DFT results

DFT-r2SCAN predicts that orthorhombic Hf3Rh4Ge2Si2 in Immm, No. 71 has a permittivity at 633 nm (ε1) of 7.2 and a permittivity at 633 nm (ε2) of 22.

DFT-r2SCAN predicts that monoclinic La2Ir2Ge2C in C2/m, No. 12 has a calculated band gap with spin-orbit coupling of 0.00 eV.

DFT-r2SCAN gives orthorhombic Y3MgAgAu2Ga2 in Amm2, No. 38 a colour CIELAB (L*) of 79, a colour CIELAB (a*) of 3, a colour CIELAB (b*) of 0.00 and a colour CIELAB (C*) of 3.

DFT-r2SCAN predicts that WRh2Pt in Amm2 has an elastic constant (C44) of 138 GPa, an elastic constant (C55) of 106 GPa and an elastic constant (C66) of 104 GPa.

r2SCAN+rVV10 predicts that monoclinic MnSbSe2 in P21/m, No. 11 has a sizes of spin moments (with spin-orbit coupling, Mn) of 3.79 μB.

r2SCAN+rVV10 predicts that rhombohedral La4Te3S in R-3m, No. 166 has a unscreened plasma energy of free electrons of 2.85 eV, a least unscreened plasma energy over polarisations of 2.46 eV, a lowest plasmon of 10.60 eV, a sunlight absorbed by an opaque piece of 51 %, a daylight through a 10 nm film of 72 % and a width of hyperbolic range of 0.00 eV.

DFT-r2SCAN predicts that monoclinic Er2Mo2C3 in C2/m, No. 12 has a plasma frequency of 2.65 eV, a rms Fermi velocity of 3.24 ×10⁵ m/s, a resistivity times mean free path of 25.7 ×10⁻¹⁶ Ω m², a lowest plasma frequency of 2.06 eV, a highest plasma frequency of 3.21 eV and a resistivity times mean free path along best axis of 17.3 ×10⁻¹⁶ Ω m².

r2SCAN+U gives monoclinic Fr2PuO2Cl4 in C2/m, No. 12 a calculated least direct gap of 1.85 eV and a calculated band gap with spin-orbit coupling of 1.73 eV.

r2SCAN+rVV10 gives tetragonal EuYb2SbBr3 in P4/mmm, No. 123 a sizes of spin moments (with spin-orbit coupling, Eu) of 6.84 μB and a net spin moment (with spin-orbit coupling) of 7.04 μB per formula unit.

r2SCAN+rVV10 predicts that K2SiP2 in Ibam has a hole mass (along c) of 0.46 m_e, a hole mass (along b) of 2.2 m_e and a hole mass (along a) of 8.1 m_e.

DFT-r2SCAN predicts that orthorhombic Sr2AgAu2 in Immm, No. 71 has a bulk modulus of 51 GPa.

DFT-r2SCAN gives B-type lutetium pyrosilicate an electron mass (at 6° from the normal to the ab plane) of 0.46 m_e, an electron mass (at 7° from a) of 0.50 m_e and an electron mass (at 10° from b) of 0.51 m_e.

DFT-r2SCAN predicts that orthorhombic Ni2SnP in Pnma, No. 62 has an elastic constant (C44) of 95.0 GPa, an elastic constant (C55) of 75.4 GPa and an elastic constant (C66) of 67.0 GPa.

DFT-r2SCAN gives monoclinic Ba2Au6SnSb in C2/m, No. 12 a mean Bader basin volume (Ba) of 27.9 Å³, a mean Bader basin volume (Au) of 26.8 Å³, a mean Bader basin volume (Sn) of 23.7 Å³ and a mean Bader basin volume (Sb) of 27.4 Å³.

DFT-r2SCAN gives monoclinic ZrNbO4 in C2/m, No. 12 a hole mass (along c) of 1.0 m_e, a hole mass (normal to the bc plane) of 7.6 m_e and a hole mass (along b) of 24 m_e.

DFT-r2SCAN gives TmIn in Pm-3m a mean interband ε2 from 800 to 2500 nm of 28.